GeI2/Mo0.75W0.25Se2 vdW heterojunction | r2SCAN+rVV10 with HSE06 band edges | electron barrier from the lower sheet into the upper 0.164 eV
HfNCl on Bi2Te3 | r2SCAN+rVV10 with HSE06 band edges | electron barrier from the lower sheet into the upper 0.892 eV
MgAl2Se4/MoSe2 vdW heterojunction | r2SCAN+rVV10 with HSE06 band edges | electron barrier from the lower sheet into the upper 0.518 eV
MgBr2 on PdS2 | r2SCAN+rVV10 with HSE06 band edges | electron barrier from the lower sheet into the upper 1.77 eV
Mo0.5W0.5S2/PtTe2 vdW heterojunction | r2SCAN+rVV10 with HSE06 band edges | electron barrier from the lower sheet into the upper -0.0172 eV
In2Se3-oct/WTe2 vdW heterojunction | r2SCAN+rVV10 with HSE06 band edges (remark: unreliable, as it has next to no gap) | electron barrier from the lower sheet into the upper -1.06 eV
BN/HfSSe vdW heterojunction | r2SCAN+rVV10 with HSE06 band edges | electron barrier from the lower sheet into the upper 3.74 eV
MoO3/BiOBr vdW heterojunction | r2SCAN+rVV10 with HSE06 band edges | electron barrier from the lower sheet into the upper -1.78 eV
TeO2 on InSe | r2SCAN+rVV10 with HSE06 band edges | electron barrier from the lower sheet into the upper 1.12 eV
WTe2 on PtS2 | r2SCAN+rVV10 with HSE06 band edges | electron barrier from the lower sheet into the upper 0.536 eV
MoSeS/MoSeTe vdW heterojunction | r2SCAN+rVV10 with HSE06 band edges | electron barrier from the lower sheet into the upper -0.854 eV
ZrS3/MoS2 vdW heterojunction | r2SCAN+rVV10 with HSE06 band edges | electron barrier from the lower sheet into the upper -0.435 eV
GeS/WSe2 vdW heterojunction | r2SCAN+rVV10 with HSE06 band edges | electron barrier from the lower sheet into the upper 0.422 eV
ZrS2/PtSeS vdW heterojunction | r2SCAN+rVV10 with HSE06 band edges | electron barrier from the lower sheet into the upper -0.380 eV
WTeS/PtTeSe vdW heterojunction | r2SCAN+rVV10 with HSE06 band edges | electron barrier from the lower sheet into the upper 0.144 eV
PtSe2/WS2 vdW heterojunction | r2SCAN+rVV10 with HSE06 band edges | electron barrier from the lower sheet into the upper -0.310 eV
HfNI/In2Se3-tet vdW heterojunction | r2SCAN+rVV10 with HSE06 band edges | electron barrier from the lower sheet into the upper 0.110 eV
GaTe on PtTe2 | r2SCAN+rVV10 with HSE06 band edges | electron barrier from the lower sheet into the upper 0.308 eV
PtS2 on ZrNCl | r2SCAN+rVV10 with HSE06 band edges | electron barrier from the lower sheet into the upper 0.249 eV
Mo0.25W0.75Te2/phosphorene vdW heterojunction | r2SCAN+rVV10 with HSE06 band edges | electron barrier from the lower sheet into the upper 0.144 eV
MoSeTe/PtTeS vdW heterojunction | r2SCAN+rVV10 with HSE06 band edges (remark: unreliable, as it has next to no gap) | electron barrier from the lower sheet into the upper 1.49 eV
LaOCl/arsenene vdW heterojunction | r2SCAN+rVV10 with HSE06 band edges | electron barrier from the lower sheet into the upper 1.38 eV
ZrNCl/GeS vdW heterojunction | r2SCAN+rVV10 with HSE06 band edges | electron barrier from the lower sheet into the upper -1.43 eV
ZrSeS on WSTe | r2SCAN+rVV10 with HSE06 band edges (remark: unreliable, as it has next to no gap) | electron barrier from the lower sheet into the upper -1.39 eV